Simulation summary

crystal & space group & system & theory & result & measured \\
\hline
monoclinic NaO3Cl & P2_1/m, #11 & - & PBEsol & density 2.538 g/cm³; mean distance to the nearest neighbour 1.689 Å; lattice constant a 4.174 Å; lattice constant b 5.366 Å; lattice constant c 6.463 Å; β of the conventional cell 105.9 ° & NaO3Cl (FeSi type, P213): density 2.49 g/cm³ \\
cubic WMgSr2O6 & Fm-3m, #225 & biaxially strained by +3.6% in the (001) plane & r²SCAN & density 6.094 g/cm³; mean distance to the nearest neighbour 2.114 Å; shortest distance from O to its first shell of neighbours 1.902 Å; longest distance from O to its first shell of neighbours 2.153 Å; strain normal to the (001) plane -2.059 % & - \\
trigonal SnK2F6 & P-3m1, #164 & - & PBEsol & density 3.718 g/cm³; mean distance to the nearest neighbour 2.160 Å; lattice constant a 5.883 Å; lattice constant c 4.632 Å; mean distance from the K site to its 12 nearest neighbours 2.925 Å & - \\
orthorhombic CuNi5Sb2 & Amm2, #38 & - & PBE & density 9.376 g/cm³; mean distance to the nearest neighbour 2.573 Å; lattice constant a 4.280 Å; lattice constant b 5.384 Å; lattice constant c 9.230 Å; mean distance from the Sb site to its 12 nearest neighbours 2.675 Å & - \\
A15 V3Ge & Pm-3n & +1.5% uniaxial strain along [001] & PBE & density 6.896 g/cm³; mean distance to the nearest neighbour 2.432 Å; shortest distance from Ge to its first shell of neighbours 2.659 Å; longest distance from Ge to its first shell of neighbours 2.683 Å; mean transverse strain -0.544 % & - \\
cubic Co2Si & Fm-3m, #225 & opposite spins on successive (110) layers & PBE & density 6.625 g/cm³; mean distance to the nearest neighbour 2.282 Å & Co2Si (orthorhombic, Pnma): density 7.43 g/cm³ \\
tetragonal AlGa2As3 & P-4m2, #115 & P-4m2-type order, 22% pairs of dissimilar atoms & PBEsol & density 4.705 g/cm³; mean distance to the nearest neighbour 2.462 Å; lattice constant a 4.025 Å; lattice constant c 17.04 Å & - \\
cubic TlNa & Fd-3m, #227 & biaxially strained by +2% in the (110) plane & PBE & density 6.478 g/cm³; mean distance to the nearest neighbour 3.318 Å; shortest distance from Tl to its first shell of neighbours 3.314 Å; longest distance from Tl to its first shell of neighbours 3.403 Å; strain normal to the (110) plane -1.344 % & - \\
rhombohedral Al2Ga3NAs4 & R3m, #160 & - & PBE & density 4.499 g/cm³; mean distance to the nearest neighbour 2.329 Å; lattice constant a 3.922 Å; lattice constant c 47.95 Å; mean distance from the N site to its 4 nearest neighbours 2.230 Å & - \\
orthorhombic Te2O3Se3 & Cmm2, #35 & pressure: 4 GPa & r²SCAN & density 5.301 g/cm³; mean distance to the nearest neighbour 2.064 Å; mean distance from the Te site to its first shell of neighbours 1.953 Å & - \\
rhombohedral CuFeSi4 & R-3m, #166 & - & PBE & density 4.671 g/cm³; mean distance to the nearest neighbour 2.314 Å; lattice constant a 3.864 Å; lattice constant c 19.12 Å; mean distance from the Cu site to its 8 nearest neighbours 2.435 Å & - \\
Ga2InB3N6 & P3m1 & - & PBE & density 5.452 g/cm³; mean distance to the nearest neighbour 1.706 Å; lattice constant a 2.956 Å; lattice constant c 14.92 Å; mean distance from the In site to its 4 nearest neighbours 2.065 Å & - \\